First-principles data

BaCo2Sb2 in I4/mmm by r2SCAN+rVV10 → magnetic moment per atom 0.41 μB per atom
VOBr2 in Imm2 by r2SCAN+rVV10 → theoretical density 4.45 g/cc, E$_{hull}$ (compound itself excluded from the hull) -38 meV/atom, E$_{coh}$ 4.33 eV atom⁻¹
Hg2P2Se6 in C2/c by r²SCAN → theoretical density 5.54 g/cc, E$_{hull}$ (compound itself excluded from the hull) 6 meV/atom, E$_{coh}$ 2.48 eV atom⁻¹ [measured: density 6.05 g/cm³ (monoclinic, directly measured, not X-ray)]
LiCo$_2$P$_3$O$_{10}$ in #11 by r2SCAN+U → V$_{avg}$ for complete Li removal 4.91 V
LiVFeGe in #216 by PBE → ΔE$_f$ -0.30 eV atom⁻¹
trirutile LiMgFeF$_6$ in #102 by r2SCAN+U → computed minimum direct energy gap 4.10 eV
MgNiRe$_2$O$_6$ in #146 by r2SCAN+U → theoretical density 8.61 g/cc
Cs$_4$Zn$_2$TeS$_3$ in #26 by HSEsol → computed VBM–CBM gap 3.24 eV